DFT results

Within RPBE//rev-vdW-DF2, SiHCH3 adsorbed on Si-terminated IrSi(011) (axes b < a < c) (remark: the same calculation in rev-vdW-DF2 missed its lab check) is found to have an energy of formation from CH4(g), SiH4(g) and H2(g) of -0.55 eV.
Within r2SCAN+rVV10//rev-vdW-DF2, CHCHNH adsorbed on the NiSi (010) facet terminated by nickel and silicon (b axis shortest, c axis longest) (remark: the same calculation in rev-vdW-DF2 missed its lab check) is found to have an energy of formation from CH4(g), NH3(g) and H2(g) of 1.46 eV.
ScCp adsorbed on Al/Sc-terminated Al3Sc(111) was studied in r2SCAN+rVV10//rev-vdW-DF2 (remark: the same calculation in rev-vdW-DF2 missed its lab check), where its formation energy, ΔE_form, using solid Sc, CH4 gas and H2 gas as references equals 4.06 eV.
Within r2SCAN meta-GGA, a N2_i molecule in a-In-Ga-Zn-O at an In:Ga:Zn atomic ratio of 1:1:4 (site: beside a void, form at q = 0: N2 molecule, metal bonds: none on either N, E_C − E_F = 0 eV, reference: N2(g)) (remark: a learned potential made the glass; not checked against measurements; without dispersion; one site in one model) is found to have a charged-state formation energy (q = 0) of 0.82 eV.
Within HSE06 hybrid DFT, chlorine substituting for oxygen in amorphous indium zinc oxide with In:Zn = 1:1 (average over sites, Fermi energy at the conduction band bottom, with respect to ½Cl2 and ½O2) (remark: a learned potential made the glass; not checked against measurements; the sites that gave a value needn't be typical; some sites trap no further electrons; some of its traps are shallow in r2SCAN, and may ionise in a larger cell) is found to have a charged-state formation energy (q = -1) of 3.31 eV.
an O2_i molecule in a-In-Ga-Zn-O at an In:Ga:Zn atomic ratio of 5:1:6 (mean for sites next to voids, Fermi energy at the conduction band edge, with respect to gaseous O2) was studied in r2SCAN meta-GGA (remark: a learned potential made the glass; not checked against measurements, and a related check on crystals missed; without dispersion), where its charged-state formation energy (q = 0) equals 0.72 eV, its charged-state formation energy (q = -1) equals 0.31 eV and its charged-state formation energy (q = -2) equals 0.23 eV.
Within HSE06 (relaxed in HSE06), nitrogen incorporated in place of oxygen in a low-density amorphous InGaZnO4 network (mass density 5.24 g/cm³) (O site with Ga, Zn and In neighbors at 1.83, 1.98 and 2.05 Å in the pristine host, Fermi level at the CBM, relative to ½N2 and ½O2) (remark: a learned potential made the glass; not checked against measurements, and a related check on crystals missed; one site in one model) is found to have a charged-state formation energy (q = +1) of 6.55 eV, a charged-state formation energy (q = 0) of 4.60 eV and a charged-state formation energy (q = -1) of 3.61 eV.
Within HSE06 hybrid DFT, interstitial O in amorphous In-Ga-Zn oxide (In:Ga:Zn = 1:3:6) (at a site where it rests at charge 0 as a peroxide ion, with O bonded to Ga at 1.92 Å, Zn at 2.02 Å, and O bonded to Zn at 2.05 Å, Zn at 2.06 Å, In at 2.65 Å, Fermi level at the conduction band minimum, against ½O2) (remark: a learned potential made the glass; not checked against measurements, and a related check on crystals missed; a single hole may be bound too weakly; one site in one model) is found to have a charged-state formation energy (q = -1) of 0.46 eV.
CHCHCHCHCCH adsorbed on the N/Ti-terminated TiN(100) surface was studied in RPBE//rev-vdW-DF2 (remark: the same calculation in rev-vdW-DF2 missed its lab check), where its formation energy with CH4(g) and H2(g) as reference states equals 10.51 eV.
CNH2 adsorbed on the Ru (10-15) facet was studied in r2SCAN+rVV10//rev-vdW-DF2 (remark: the same calculation in rev-vdW-DF2 missed its lab check), where its energy of formation from CH4(g), NH3(g) and H2(g) equals 0.44 eV.
absorbed moisture (a single H2O, molecular or as two -OH groups) in amorphous indium-gallium-zinc oxide with a metal atom ratio of 2:1:2 (at a site beside a void where it rests at charge 0 as two hydroxyls, with O bonded to In at 2.19 Å, Zn at 2.24 Å, In at 2.28 Å, and O bonded to Zn at 2.07 Å, Zn at 2.15 Å, In at 2.23 Å, Fermi level at the conduction band minimum, against water vapour) was studied in HSE06 hybrid DFT (remark: a learned potential made the glass; not checked against measurements, and a related check on crystals missed; without dispersion; one site in one model), where its charged-state formation energy (q = 0) equals -0.57 eV.
Within DD-PBE0, F on O's site in amorphous In-Ga-Zn oxide (In:Ga:Zn = 3:2:1) (at an O site originally bonded to Ga at 1.88 Å, Zn at 1.98 Å, In at 2.36 Å, In at 2.58 Å, Fermi level at the conduction band minimum, against ½F2 and ½O2) (remark: a learned potential made the glass; not checked against measurements; one site in one model; includes a lasting rearrangement of the glass) is found to have a charged-state formation energy (q = -1) of 0.02 eV.
Within RPBE, the Ir vacancy on fcc Ir(100) (in a larger cell of 175 sites, ideal cut) (remark: not checked against measurements) is found to have a formation energy relative to the bulk of 0.63 eV.
CH3CCHC(CH3)O adsorbed on Al/Rh-terminated RhAl(110) was studied in rev-vdW-DF2 (remark: this method missed its lab check), where its energy of formation from CH4(g), H2O(g) and H2(g) equals 4.46 eV.
Within r2SCAN meta-GGA, interstitial O in non-crystalline In-Ga oxide of metal ratio In:Ga = 3:1 (at a site where it rests at charge 0 as a peroxide ion, with O bonded to Ga at 2.03 Å, Ga at 2.03 Å, In at 2.22 Å, and O bonded to In at 2.25 Å, In at 2.29 Å, Fermi level at the conduction band minimum, against ½O2) (remark: a learned potential made the glass; not checked against measurements, and a related check on crystals missed; one site in one model) is found to have a charged-state formation energy (q = 0) of 0.80 eV and a charged-state formation energy (q = -2) of -0.56 eV.
CCHCHCHCCHC adsorbed on the Ni (111) facet was studied in r2SCAN+rVV10//rev-vdW-DF2 (remark: the same calculation in rev-vdW-DF2 missed its lab check), where its formation energy with CH4(g) and H2(g) as reference states equals 8.85 eV.